Computed values

EAM (force field) predicts that Fe$_{5}$Co$_{2}$ [C2/m] has a softest optical mode frequency at q = 0 (negative if unstable) of 145.8 cm^-1.

DFT-PBEsol predicts that Ga4AlAs2Sb3 [Imm2] has a softest optical mode frequency at q = 0 (negative if unstable) of 47.67 cm^-1.

PET-OMat-S (machine-learned potential) gives Co2Al3 [P-3m1] a softest optical mode frequency at q = 0 (negative if unstable) of 193.5 cm^-1.

MACE-MPA-0+D3(BJ) (machine-learned potential) predicts that Mo$_{3}$SSe$_{5}$ [Cm] has a softest optical mode frequency at q = 0 (negative if unstable) of 92.56 cm^-1.

rVV10 gives SnTaPt$_{2}$Se$_{8}$ [P2/m] a softest optical mode frequency at q = 0 (negative if unstable) of -60.71 cm^-1.

MACE-MPA-0 (machine-learned potential) gives NiCo6Al [P4/mmm] a softest optical mode frequency at q = 0 (negative if unstable) of 140.8 cm^-1.

PET-OMAD-S (machine-learned potential) gives MgAuBi [P6$_{3}$/mmc] a softest optical mode frequency at q = 0 (negative if unstable) of 19.83 cm^-1.

DFT-PBEsol predicts that CaPb$_{2}$Te$_{3}$ [Immm] has a softest optical mode frequency at q = 0 (negative if unstable) of 38.29 cm^-1.